BeZnSe2 (Pna21), Bi substituting for Se (site 1 of 2), 1 in 16 by DFT-PBEsol -> substitution energy 3.50 eV
A15 Mo₃Al, cobalt on the molybdenum site (Co(Mo)), 16.7% Co by r2SCAN+rVV10 -> near-Fermi-level density of states (DOS, window half-width ≈ 0.4 eV) 0.578 states/eV per atom, electron spin polarization in an energy window around EF 3.29 %, total spin moment ms of the cell 1.545 Bohr magnetons, largest on-site spin moment 1.468 Bohr magnetons
FeNiTe (P3̄m1), 2D sheet, 1 layer by DFT (LDA) -> electron work function 4.15 eV
ScIrSn (P4/nmm), Ti substituting for Sc, 1 in 8 by DFT-PBEsol (remark: doubtful: the average over energy may be far from the value at the Fermi level itself, and can even change the other way) -> near-Fermi-level density of states (DOS, window half-width ≈ 0.4 eV) 0.448 states/eV per atom
Ca₅InSi₂ (Fmmm), neutral antisite indium on the silicon sublattice (In(Si)), 32-atom cell, from the pure elements by DFT-r2SCAN -> formation enthalpy 0.56 eV
Hf₃Ru₂Ir (P4/mmm) by PET-OMat-S (machine-learned potential) -> E_form -0.83 eV per atom
PdCuSn₂ (P3̄m1), neutral antisite tin on the palladium sublattice (Sn(Pd)), 36-atom cell, from the pure elements by r2SCAN+SOC (remark: doubtful: it includes the strain energy of another functional's geometry) -> formation enthalpy 1.98 eV
cadmium diarsenide (CdAs₂) (I4₁22), ruthenium on the cadmium site (Ru(Cd)), 1 in 8 by DFT (LDA) (remark: doubtful: it includes the strain energy of another functional's geometry) -> substitution energy 2.39 eV
GaAl₄As₃Sb₂ (I4̄m2), (1 0 0) surface, 8.3 Å film by DFT-HSE06 -> computed minimum direct energy gap 1.718 eV
CaHgO2 (R-3m) by DFT-HSE06 -> lattice constant a 3.603 Å, c-axis lattice parameter 18.65 Å, ρ 6.480 g/cm3, nearest-neighbor distance averaged over all atoms 2.061 Å, shortest nearest-neighbor distance 1.956 Å
CsNaPo (P4/nmm), (1 0 0) surface, 8.0 Å film by HSEsol -> computed minimum direct energy gap 1.874 eV
AgSb₃Te₄ (I4/mmm) by r2SCAN+D3(BJ)-ATM -> E_form -0.03 eV per atom